When Ru2Co4NiPt [P2/m] (biaxially strained by +3% in the (010) plane) is calculated with MACE-MPA-0 (machine-learned potential), the volume is 13.1 Å³/atom.
When PbVCrO4 [Pnma] is calculated with PBE+U, the volume is 12.0 Å³/atom.